Computed values

1. rhombohedral Cd₄Zn₃Se₂Te₅ (#160), V_Cd[0] defect (next to 4 Te), 42 atoms/cell: DFT-PBEsol (remark: doubtful) total spin moment per cell 0.207 Bohr magnetons, highest spin magnetic moment among all atomic sites 0.030 Bohr magnetons
2. monoclinic LiH₄AsCO₃ (#14): HSE06+D3 mean interatomic distance between arsenic and its 4 nearest neighbouring atoms 1.747 Å